Formula & Space group & System & Functional & Remark & Result \\
\hline
C9H5N & P-1 & - & rVV10 & doubtful & effective mass of electrons 2.03 m₀ \\
Pd4W & I4/m & - & EAM (force field) & - & K_0 159 GPa \\
Ti2GaCuS6 & R3 & - & WC & doubtful: it includes the strain energy of another functional's geometry & formation enthalpy -0.95 eV atom⁻¹ \\
GaPd2Ti2Sb & Ama2 & under 10 GPa & DFT-PBEsol & doubtful & effective mass of electrons 0.99 m₀ \\
Al6Ni5 & Immm & (001) plane strained biaxially by +1% & DFT-PBEsol & - & average volume per atom 12.7 Å³ per atom \\
ReMoTaSe6 & Cm & [001], [010] shear strain component = +1.5% & HSE06+D3(BJ) & - & computed lowest direct bandgap 1.400 eV \\
Cd3Al2O6 & R3m & - & MACE-MPA-0 (machine-learned potential) & without LO-TO splitting & highest Γ-point phonon frequency 607 cm^-1 \\
Zr3Ca4O10 & I4/mmm & - & RS-DDH & - & onset of the high-absorption region (α ≥ 10/μm) 6.578 eV; reflectance at 589 nm 9.691 %; real refractive index (589 nm) 1.904; extinction coefficient k at 589 nm 0.000; real refractive index (193 nm) 2.520; extinction coefficient k at 193 nm 0.070 \\
RuPtAg2Al4 & P4mm & - & DFT (LDA) & - & electronic density of states near the Fermi level (within about 0.2 eV) 0.223 states/eV per atom \\
LiNaB2C2 & P-6m2 & +2% uniaxial deformation along [0001] & PBEsol+D3 & - & computed lowest direct bandgap 0.679 eV \\
CuMn5Ge2 & Amm2 & -2% uniaxial deformation along [010] & DFT (r2SCAN) & - & distance from Ge to its farthest first-shell neighbor 2.739 Å; ⟨ε_⊥⟩ 0.727 % \\
Li2C2N2SeS & P1 & ordered P1 structure with 67% unlike-atom pairs & r2SCANh & doubtful: it includes the strain energy of another functional's geometry & energy per atom referenced to the Pm atomic arrangement -0.410 meV atom⁻¹ \\